formula, case, functional, remark, result
a bilayer of PtSSe (S-Pt-Se from the bottom) on H-MoTe2 midway between AbA BcA and AbA CaB stacking, "sites lettered from the bottom, anions in capitals, strained to a common lattice", r2SCAN+rVV10, not checked against measurements, relative stacking energy (AbA BcA set to zero) 32.38 meV per unit cell; vertical separation between the closest atomic planes of neighboring layers 3.300 angstrom; ΔV (top vacuum − bottom vacuum) 411.0 mV
parallel bilayer of PtS2 on H-MoTe2 in AbA AbC stacking, "stacking written from the bottom layer up, anion sites capitalized, lattice mismatch fully accommodated by strain", rev-vdW-DF2, not checked against measurements; sensitive to the choice of valence shells, relative stacking energy (AbA BcA set to zero) 114.90 meV per unit cell; vertical separation between the closest atomic planes of neighboring layers 3.881 angstrom